Calculated properties

## Pt₃IrGe₄ in C2/m, No. 12
DFT (PBEsol) results
remark: without LO-TO splitting
highest-frequency Γ mode without LO–TO splitting: 259 cm⁻¹

## FeIr₂Al₄ in I4/mmm, No. 139
DFT (PBEsol) results
N(E) within ~0.2 eV of EF: 0.290 states/eV per atom
Voigt–Reuss–Hill shear modulus: 105.1 GPa
VRH-averaged elastic modulus E: 265.8 GPa
C11: 300.4 GPa
C12: 125.0 GPa
C13: 130.2 GPa

## CHN in I4mm, No. 107
RPA@r2SCAN results
E_form: 0.29 eV/atom

## Ta₃Ag₂ in I4/mmm, No. 139
DFT (PBEsol) results
C33: 249.0 GPa
C44: 91.83 GPa
Hill-averaged Poisson ratio: 0.320
isotropic aggregate VP: 4.368 km/s
polycrystalline transverse sound velocity: 2.246 km/s
Debye temperature (elastic): 290.3 K

## Sr₂Mg₂ZnIn₃Si₄ in Cm, No. 8
r2SCAN meta-GGA results
calculated density: 4.529 g/cm³
nearest-neighbor distance averaged over all atoms: 2.794 Å
a: 16.40 Å
length of lattice vector b: 4.775 Å
length of lattice vector c: 7.945 Å
conventional unit cell angle β: 118.4 deg

## AgAl in Pm3̄m, No. 221, on the lattice of AgIn
r2SCAN meta-GGA results
N(E) within ~0.2 eV of EF: 0.422 states/eV per atom
mean carrier speed at the Fermi energy: 10.79 10⁵ m/s

## LuBiC₃N₆ in R3, No. 146
DD-RSH-CAM results
calculated E_gap: 4.62 eV

## HI in Fm3̄m, No. 225, at 1.5 GPa
HSE12 results
calculated E_gap: 0.00 eV